LAK on r²SCAN geometries predicts that an O atom (neighbours Ga at 1.80 Å (which has 4 O), In at 2.15 Å (6 O), In at 2.16 Å (6 O); 3.25 Å from the defect) at an O vacancy holding two H (charge 0; as two H on metals; the missing O was bonded to 2 In and 2 Ga; nearest metals Ga at 2.0 Å, Ga at 2.0 Å, In at 2.6 Å, In at 2.6 Å and Ga at 3.5 Å) in amorphous In-Ga oxide (In:Ga = 2:1) (remark: such values missed their lab check; a learned potential made the glass) has an oxygen-17 quadrupolar coupling C_Q of 4.81 MHz and an EFG tensor asymmetry of 0.37.
rev-vdW-DF2 gives the reaction SiHCl3* → SiHCl2* + Cl* on Si-terminated C54-TiSi2(111) precovered with 10.3 Cl per nm² (1.36 nm² cell) (remark: this method missed its lab check on clean surfaces' barriers; the surface itself rearranges; the layer rearranges into a lower form than its reference; the layer has a lower arrangement that the search missed; counts from the reactant's rearranged layer; the top may be too high, as its layer is in a higher form than the reactant's; may include a further rebuilding of the surface) a forward activation barrier from the adsorbed reactant of 2.27 eV.